Computed values

| Formula | Symmetry | System | Theory | Result | lab value |
|---|---|---|---|---|---|
| Na<sub>2</sub>ZnGeO<sub>4</sub> | C2/m | - | DFT (PBE) | Voigt–Reuss–Hill shear modulus 61.86 GPa; VRH-averaged elastic modulus E 156.3 GPa; Poisson's ratio (Hill) 0.263; aggregate compressional wave velocity V<sub>P</sub> 6.354 km s⁻¹; S-wave velocity of the polycrystalline material 3.604 km s⁻¹ | - |
| tungsten mononitride | P6<sub>3</sub>/mmc | - | MACE-MPA-0 (machine-learned potential) | formation energy -0.22 eV per atom | WN (δ, WC-type, P-6m2): formation enthalpy -24.5 kJ/mol (298 K) |
| Bi<sub>2</sub>NbVO<sub>8</sub>(100) | I-4m2 | 11.1 Å thick | LDA+U | EA 4.84 eV | - |
| MoSeTe | P-6m2 | Bi<sub>Te</sub>, substitution level 1/8 | rev-vdW-DF2 | energy of substitution 1.25 eV | - |
| ReSSe | P-1 | atomically thin sheet, 2-layer stack | PET-MAD-S 1.6+D3(BJ) (machine-learned potential) | cleavage energy E<sub>cl</sub> 0.42 J m-2 | - |
| distrontium nitride(11-20) | R-3m | 5.7 Å thick | MACE-MPA-0 (machine-learned potential) | surface energy σ 0.61 J m-2 | - |
| AuAlGa | F-43m | - | PBEsol+D3(BJ) | theoretical bandgap energy 0.00 eV | - |
| ZrHfCa2Te6 | P2_1/c | - | HSE06 hybrid DFT | theoretical bandgap energy 0.57 eV | - |
| In<sub>3</sub>GaPAs<sub>2</sub>Sb | Pm | - | DFT (PBEsol) | bulk modulus 56 GPa | - |
| Sc2ZnPb | P4/mmm | - | DFT (PBE) | N(E) within ~0.2 eV of E<sub>F</sub> 0.635 states/eV per atom; average Fermi velocity 3.121 10⁵ m/s | - |
| WRuIr<sub>2</sub>O<sub>8</sub> | Cmmm | neutral O<sub>i</sub>, 24-atom cell, μ<sub>i</sub> = μ<sub>i</sub>(pure element) | DFT (PBE) | E<sub>f</sub> 2.97 eV | - |
| TaNbV<sub>2</sub>O<sub>10</sub> | P1 | - | DFT (PBEsol) | mean separation ⟨d⟩ between tantalum and its 6 closest neighbors 1.987 Å | - |